Computed values

Within HSE06 hybrid DFT, Sr₂BiI [R3̄m, No. 166] is found to have a calculated bandgap energy of 1.6 eV. Within GGA-PBEsol, Sr2RuFeO6 [C2/m] (+1% uniaxial strain along [100]) is found to have a DOS near E_F (about ±0.2 eV) of 0.477 states/eV per atom, a near-E_F spin polarization of 28.58 % and a maximum local spin moment of 2.877 μB. La₂Ir₃NiP₄ [P4̄m2, No. 115] was studied in GGA-PBEsol, where its calculated bandgap energy equals 0.0 eV. Within DFT-LDA, UNi₂B₂C [I4/mmm, No. 139] is found to have a magnetic moment per atom of 0.0 μB/atom. Within sX-LDA, ScPt₂Cd [P4/mmm, No. 123] is found to have a DOS near E_F (about ±0.2 eV) of 0.236 states/eV per atom and an average electron speed at the Fermi level of 9.605 10⁵ m/s. Pb₃H₄Br₂ [P3̄m1, No. 164] was studied in r2SCAN meta-GGA, where its hole conductivity effective mass (directional harmonic mean) equals 0.460 m₀, its Hill shear modulus equals 8.51 GPa, its VRH Young's modulus equals 22.06 GPa, its C11 equals 43.06 GPa and its C12 equals 17.59 GPa. Within r2SCAN+rVV10, TiZrTaSe₆ [P3m1, No. 156] (biaxial ε_∥ = +1.5%, (0001) plane) is found to have a DOS near E_F (about ±0.2 eV) of 0.379 states/eV per atom, an E_strained − E_unstrained of 4.578 meV atom⁻¹ and a ⟨σ_∥⟩ (tension positive) of 2.086 GPa. CaNiGa₆ [P4/mmm, No. 123] was studied in HSE06 hybrid DFT, where its volume equals 18 Å³ per atom. Within r2SCAN meta-GGA, ordered CsEuAs₀.₅Sb₀.₅ [P4mm, No. 99] (remark: doubtful: the gap is so narrow that the bands may be inverted) is found to have an electron effective mass m* of 1.11 m₀. Ga₂B₃N₅ [Cm, No. 8] (biaxial ε_∥ = -1.5%, (010) plane) was studied in GGA-PBEsol, where its calculated bandgap energy equals 3.0 eV. Nb₅Se₂ [I4/mmm, No. 139] (lattice fixed to that of Nb₅Te₂) was studied in mBEEF, where its DOS near E_F (about ±0.2 eV) equals 0.885 states/eV per atom. Within HSE06+D3, C₅H₈Se₃ [C2/c, No. 15] is found to have a calculated bandgap energy of 2.7 eV. RbNaCu4Cl4I2 [Pm] was studied in r2SCAN meta-GGA, where its volume equals 25 Å³ per atom. NiVO4 [Imma] was studied in HSE06 hybrid DFT, where its maximum local spin moment equals 0.908 μB. Within MVS, Pt₃TeS₃Se₂ [P3m1, No. 156] is found to have a DOS near E_F (about ±0.2 eV) of 0.081 states/eV per atom. RbKZnTe [F4̄3m, No. 216] was studied in PET-MAD-S 1.6 (machine-learned potential), where its volume equals 37 Å³ per atom.